HSE06-D3(BJ)//r2SCAN+rVV10 gives the reaction Ru(tmm)(CO)3 → Ru(tmm)(CO)2* + CO (Ru(tmm)(CO)3 = tricarbonyl(trimethylenemethane)ruthenium) on Cu2O(100) with 5.6 bridging OH per 100 Å² (model for the native oxide on copper) (simulation cell cross-section 1.43 nm²) (remark: not checked against measurements) an energy of the adsorbed products relative to the separated reactants of 0.31 eV, a reaction energy from the separated reactants to the separated products of 0.39 eV and an energy of desorption of the volatile product of 0.08 eV.
r2SCAN with HSE06 band edges predicts that an arsenic-for-nitrogen substitution in aluminium nitride (remark: a charge may not be stable; an unsure finite-size correction; the host's gap may be too narrow) has a charge-state transition level (6+/3+) referenced to the VBM of 0.18 eV and a charge-state transition level (6+/3+) under the CBM of 5.42 eV.
harmonic transition-state theory on r2SCAN+rVV10//rev-vdW-DF2 gives cleavage of hydrogen from surface-bound CH3CCH, with CH2CCH and H both staying adsorbed, on CoSi2(111) terminated by silicon (remark: the same calculation in rev-vdW-DF2 missed its lab check on barriers) a 200 °C forward rate constant, log10(k/s⁻¹) of -1.9, a 300 °C forward rate constant, log10(k/s⁻¹) of 0.7, a 400 °C forward rate constant, log10(k/s⁻¹) of 2.5, a log10 kb (s⁻¹ per site, unit coverages) at 300 °C of 5.5 and a log10 of the reactive sticking coefficient at 300 °C of 0.0.
r2SCAN+rVV10 gives a substrate-free HfO2 film with a thickness of 6 cation layers, cut parallel to the (001) plane of the polar Pca21 crystal (polar axis [001], adsorbed species: NH2⁻ (positive face) and H⁺ (negative face), 1 each per 26 Å²) (remark: not checked against measurements; rough, as the bare film leaves this phase) a formation energy per pair of surface charges from the clean film and NH3 (negative when energetically favoured) of -0.564 eV.
r2SCAN gives self-trapped holes (a peroxide at charge +2) in amorphous In-Ga-Zn oxide (In:Ga:Zn = 3:1:2) (charge +2, as a peroxide ion, with O bonded to Zn at 1.95 Å, Zn at 2.11 Å, and O bonded to Ga at 1.87 Å, Zn at 2.10 Å) (remark: a learned potential made the glass; the holes would rather be in the valence band) a d(O–O) of 1.504 Å, a harmonic frequency of the defect's highest localized mode with the host clamped of 811 cm^-1 and a mean atoms-in-molecules (AIM) charge of that oxygen of -0.72 e.
rev-vdW-DF2//r2SCAN+rVV10 predicts that HCOOH on an unpassivated Si(100) wafer surface, p(2×2) with buckled dimers (coverage 0.85 per nm², reacted: split into CHO2 (on Si) and H (on Si), 1 O-H bond opened) (remark: the same calculation in r2SCAN+rVV10 missed its lab check; other products may be lower) has an adsorption energy of the reacted state relative to the gas-phase molecule (negative if exothermic) of -2.42 eV.
DD-RSH-CAM gives interstitial K in 3C-SiC in F-43m (remark: a lower state may be missing; this method missed its lab check) a most positive stable charge state of 1 e and a lower end of the stable charge-state range of 0.00 e.
r2SCAN with half a core hole predicts that an O atom (neighbours In at 2.06 Å (which has 5 O), In at 2.10 Å (6 O), In at 2.11 Å (5 O)) in a-InGaZnO (In:Ga:Zn = 10:1:1) (defect-free, melt-quenched sample 1, broadened by 1 eV, energy scale aligned to the experimental peak of ZnO) (remark: not checked against measurements; a learned potential made the glass) has an O K-edge XAS peak cross-section (1st of 3 peaks) of 0.96 Mb, a σ_peak (O K-edge, 2nd of 3 peaks) of 0.80 Mb and an oxygen K-edge X-ray absorption cross section at peak 3 of 3 of 0.99 Mb.
rev-vdW-DF2 predicts that a single Zn adatom on bare α-quartz SiO2(0001), closed by siloxane bridges (remark: the same calculation in r2SCAN+rVV10 missed its lab check on barriers) has a ΔE_hop, easy direction of 0.015 eV and an adatom migration barrier for hopping in the second most favourable direction of 0.018 eV.
PBEsol on HSE06 geometries gives an N vacancy (charge -1; 1.8 Å into the amorphous Si3N4 from the interface at the N face (000-1) of Al0.25Ga0.75N; nearest its centre are Si at 1.8 Å, Si at 1.9 Å and N at 2.6 Å) in a stack of Al0.25Ga0.75N with Si3N4 films on its polar faces (remark: atoms' shifts narrowly missed their lab check; one small model of the interface) a defect-induced initial-state N 1s core-level shift for one atom 2.9 Å from the defect center of -0.56 eV, a defect-induced initial-state N 1s core-level shift for one atom 3.0 Å from the defect center of -2.34 eV, a defect-induced initial-state N 1s binding-energy shift for one atom 3.1 Å from the defect center (lower-valued of 2 site types at that distance) of -0.50 eV, a defect-induced N 1s XPS binding energy shift in the initial-state approximation for the one atom of the higher-valued of 2 types located 3.1 Å from the center of the defect of -0.13 eV, a defect-induced initial-state Ga 2p core-level shift for one atom 3.2 Å from the defect center of -0.09 eV and a defect-induced initial-state N 1s core-level shift for one atom 3.2 Å from the defect center of -0.65 eV.
harmonic transition-state theory on optB88-vdW//rev-vdW-DF2 gives the dissociation of adsorbed SiHF2 into adsorbed SiF2 and H on Rh(211) (remark: the same calculation in rev-vdW-DF2 missed its lab check on barriers; the saddle is mainly another motion than the bond's breaking) a 200 °C forward rate constant, log10(k/s⁻¹) of 11.9, a 300 °C forward rate constant, log10(k/s⁻¹) of 12.0, a 400 °C forward rate constant, log10(k/s⁻¹) of 12.0 and a log10 kb (s⁻¹ per site, unit coverages) at 300 °C of 2.1.
r2SCAN predicts that an In atom (bonded to 5 O; 3.51 Å from the defect) at an O vacancy holding one H (charge -1; as H on metal; the missing O was bonded to 1 In and 3 Ga; nearest metals Ga at 1.5 Å, Ga at 2.1 Å, Ga at 2.1 Å, In at 2.3 Å and In at 3.5 Å) in amorphous In-Ga-O with In:Ga = 1:5 (remark: such values missed their lab check, which had only other elements; a learned potential made the glass; metals trap two of the electrons, and in HSE06 such forms are almost never as stable as charge +1) has a C_Q(¹¹⁵In) of -150 MHz and an electric-field-gradient (EFG) asymmetry η of 0.71.
scalar-relativistic r2SCAN gives the isolated neutral Fe–Se diatomic system (different orbitals for different spins, lowest state found) a net number of unpaired electrons at 2 Å of 4.
rev-vdW-DF2 on r2SCAN+rVV10 geometries predicts that the reaction Zn-O + H2O → Zn-OH + H-O of one molecule with one Zn-O bond in amorphous-phase InGaZnO4 (single representative site, bond length 1.98 Å, nearest neighbors 4 O for the attacked Zn and 3 Zn and 1 In for the leaving O, whose other bonds lie at 86°, 109° and 114° to the breaking bond) (remark: the same calculation in r2SCAN+rVV10 missed its lab check on reaction energies; a learned potential made the glass; other bonds change too; the search is unsure in glasses with a metal; the molecule falls apart with no barrier; includes a lasting rearrangement of the glass) has an E(product) − E(empty glass) − E(free molecule) of 0.90 eV.
transition-state theory on optB88-vdW//r2SCAN+rVV10 predicts that the reaction Ru(tmm)(CO)3 → Ru(tmm)(CO)3* (between the inhibitors; Ru(tmm)(CO)3 = tricarbonyl(trimethylenemethane)ruthenium) at a full inhibitor layer of benzaldehyde (bound by benzaldehyde → C7H5O* + ½ H2; 2.5 per nm²), less one molecule per cell, on clean (0001) surface of ruthenium (1.57 nm² supercell, gas pressure 10 Pa) (remark: not checked against measurements; from a constrained structure, not a true saddle; the inhibitors move aside, over an unknown barrier; the top may be a constrained point on the way into the layer; with estimated vibrations) has a log10 of the site-normalized net reaction rate in s⁻¹ at 150 °C, with competing channels neglected of 1.0, a log10 of the site-normalized net reaction rate in s⁻¹ at 250 °C, with competing channels neglected of 0.5 and a log10 of the site-normalized net reaction rate in s⁻¹ at 350 °C, with competing channels neglected of 0.2.
RPBE ΔSCF on r2SCAN+rVV10 geometries gives an O atom (in OH; bonded to H, and to 3 Co of the surface; one of 2 alike) of reacted H2O2 (split into 2 × OH (on Co)) on pristine cobalt (0001) substrate (adsorbed at an areal density of 1.19/nm²) (remark: not checked against measurements; other products may be lower) an O 1s core-level shift relative to O bonded to H and O in gas-phase H2O2 (adsorbate-free surface's work function added) of -4.43 eV.
B2GP-PLYP-D3(BJ)//ωB97X-D3(BJ) gives the gas-phase electron-impact dissociative ionization SrF + e⁻ → Sr⁺ + F + 2e⁻ (remark: not checked against measurements) a thermodynamic threshold energy at 0 K of 11.13 eV.
B3LYP-D4/C-PCM predicts that transition state 3 of the Si(GeH3)2(OH)-GeH3 + OH⁻ reaction in water (Si–Ge scission pathway, cluster model of SiGe) (3 further explicit waters, etchant at 1 mol/L, associative path; at this point: H transfer) has a Si–Ge distance to the leaving group of 4.096 Å and a magnitude of the imaginary wavenumber of 1347 cm^-1.
RPBE//r2SCAN+rVV10 predicts that the ligand transfer F* + HI → I* + HF, which hands I to a top Ga atom (originally bonded to 3 F and 2 O) on fluorinated β-Ga2O3(010), with 11.6 F per nm² (1.37 nm² cell) (remark: r2SCAN+rVV10 missed its lab check on barriers; a higher saddle may lie on the way; the ligand ends on another atom; the saddle covers only a later part of the step; the saddle may be that of another motion; the surface is metastable, as it has a lower form) has a maximum energy climb along the path through desorption, from any state to a later one of 0.14 eV.
PBEsol gives wurtzite AlN with La on 8.33% of the cation sites ((0001) film at +2% biaxial strain, one quasi-random Al44La4N48 cell) (remark: the same calculation in HSE06 missed its lab check) a calculated band gap Eg (counting any defect levels) of 2.73 eV.
B3LYP-D4/C-PCM gives the aqueous cleavage of the Ge-O bond of Ge(GeH3)3-OH (a cluster model of germanium) by F⁻ (plus 3 explicit H2O, etchant conc. 1 M, proceeding associatively) (remark: this method missed its lab check) a ΔG at 25 °C from the lower to the upper of the two points defining the ωB97M-V barrier of 76.5 kJ mol⁻¹.
HSE06 on r2SCAN+rVV10 geometries gives the (10-10) 180° domain wall in wurtzite Al0.833Lu0.167N (zigzag IDB* wall, 1 random configuration, cell size 216 sites) (remark: not checked against measurements) a domain wall energy density of 195 mJ/m² and a mean Eb for domain wall motion by one step, wall kept flat of 489 mJ/m².
ωB97M-V//PBE0-D3(BJ) gives the gas-phase reaction PHCl2 → PCl2 + H a bond dissociation energy at 298 K (as an enthalpy) of 304.2 kJ mol⁻¹, a ΔG (298 K, 1 bar) of 271 kJ mol⁻¹, a ΔG (500 K, 1 bar) of 247 kJ mol⁻¹ and a ΔG (700 K, 1 bar) of 223 kJ mol⁻¹.
scalar-relativistic PBE0 predicts that the isolated neutral O–Pb diatomic system (different orbitals for different spins, lowest state found) (remark: unlike r2SCAN's) has a net number of unpaired electrons at 1.1 Å of 0.00.
scalar-relativistic r2SCAN predicts that the isolated neutral Be–V diatomic system (lowest state found, φ defined by V(r) = (Z_1Z_2e²/4πε_0r)φ(r)) (remark: not checked against measurements; r2SCAN's free V atom has a configuration that isn't the lowest in CCSD(T)) has a screening function at r = 1.2 Å of 0.00750, a screening function at r = 1.3 Å of 0.00595, a screening function at r = 1.4 Å of 0.00431, a screening function at r = 1.5 Å of 0.00298, a screening function at r = 1.6 Å of 0.00181 and a screening function at r = 1.8 Å of 0.000178.
LDA gives a bilayer of WSSe (Se-W-S from the bottom) on WSSe (S-W-Se from the bottom) in AbA CbC stacking (atomic planes listed from the bottom, A/B/C for anions and a/b/c for cations) (remark: not checked against measurements) a VBM relative to the vacuum level above of -5.960 eV and an E_CBM w.r.t. the vacuum above the top surface of -4.437 eV.
PBE0-D3(BJ)//ωB97X-D3(BJ) gives the gas-phase dissociative electron attachment e⁻ + Cu(acac)(OH2) → Cu(OH2)⁻ (as loosely held pieces) + acac (acac: acetylacetonato) (remark: not checked against measurements) a thermodynamic threshold energy at 0 K of 2.37 eV.
r2SCAN+rVV10 predicts that a 6-atom Ir cluster on β-Si3N4(10-10) with 4.5 NH2 and 4.5 NH per nm² (lowest heaped or upright form) (remark: may include a change of the surface itself; an atom lies within the surface) has a shortest Ir-Ir bond length in the cluster of 2.33 Å, a min. distance to a surface nitrogen atom of 2.16 Å, a Q_Bader of the cluster of -0.61 e, a net spin magnetization of the cluster by Hirshfeld partitioning of 2.0 μB and an adhesion energy of the cluster to the support, without cluster relaxation energy (positive = attractive) of 6.36 eV.
transition-state theory on optB88-vdW//r2SCAN+rVV10 predicts that MoCl5 adsorbed on a full inhibitor layer of bis(dimethylamino)dimethylsilane (bound by SiMe2(NMe2)2 + H* → SiC4H12N* + C2H7N; 2.3 per nm²), less one molecule per cell, on hydroxylated m-ZrO2(-111) with 4.5 bridging OH/nm² (simulation cell cross-section 1.33 nm²) (remark: not checked against measurements; with estimated vibrations) has an Arrhenius parameter Ea of molecular desorption at 400 °C of 3.23 eV, a common logarithm of k_des in s⁻¹ for the molecularly adsorbed species leaving intact at 250 °C of -13.4, a common logarithm of k_des in s⁻¹ for the molecularly adsorbed species leaving intact at 400 °C of -6.5 and a common logarithm of k_des in s⁻¹ for the molecularly adsorbed species leaving intact at 550 °C of -2.1.
HSE06 on r2SCAN+rVV10 geometries gives Y-doped anatase TiO2 with 1 Y on the Ti sublattice and 1 H at interstitial sites per 8 f.u. (most favorable arrangement found, P1 symmetry, no external stress) (remark: not checked against measurements) a calculated band gap Eg of 3.80 eV.
ωB97M-V//ωB97X-D3(BJ) gives the gas-phase dissociation Sc(MeCp)3⁺ → Sc(MeCp)2⁺ + MeCp (remark: not checked against measurements) a dissociation energy D_0 of 1.37 eV.
transition-state theory on r2SCAN+rVV10 predicts that the reaction HfCp(NMe2)3 → Hf(C5H5)(NMe2)2* + NMe2* (HfCp(NMe2)3 = (cyclopentadienyl)tris(dimethylamido)hafnium) at a full inhibitor layer of ethanethiol (bound by EtSH → C2H5S* + ½ H2; 6.1 per nm²), less one molecule per cell, on bare W(110) (1.48 nm² cell, gas at 10 Pa) (remark: not checked against measurements; from a constrained structure, not a true saddle; the inhibitors move aside, over an unknown barrier; with estimated vibrations) has a log10 of the frequency factor for reaction of the adsorbed molecule in s⁻¹ at 250 °C of 8.2 and a log k (base 10, k in s⁻¹) for the surface reaction from the adsorbed state at 250 °C of -23.5.